Simulation summary

compound & symmetry & functional & result \\
\hline
type-V clathrate elemental silicon & - & r²SCAN & mean Bader basin volume (Si) 22.0 Å³ \\
C$_{10}$H$_{10}$Cl$_4$MnN$_2$ & C2/c, no. 15 & r2SCAN+rVV10 & mean Bader basin volume (N) 12.3 Å³; mean Bader basin volume (H) 4.6 Å³; mean Bader basin volume (Mn) 11.4 Å³; mean Bader basin volume (C) 9.8 Å³; mean Bader basin volume (Cl) 30.2 Å³ \\